Computed values

r²SCAN+rVV10//rev-vdW-DF2 gives the reaction Ru(CH2CHCHCH2)(PhEt)* + O* → Ru(CH2CHCHCH)(PhEt)* + OH* on Ru(10-15) (PhEt: ethylbenzene) (remark: the same calculation in rev-vdW-DF2 missed its lab check; a lower path, on which other bonds change too, may exist; a much lower path may exist; further bonds break past the saddle) an activation barrier from the separately adsorbed reactants of 2.21 eV.

r²SCAN+rVV10//rev-vdW-DF2 gives BH₃* + Cl* → BH₂* + HCl* on Mo(110) (5.3 Cl/nm² precoverage) (cell cross-section 1.12 nm^2) (remark: the same calculation in rev-vdW-DF2 missed its lab check on clean surfaces' barriers; the layer rearranges into a higher form than its reference, and a lower one may exist) an activation barrier from the separately adsorbed reactants of 2.11 eV.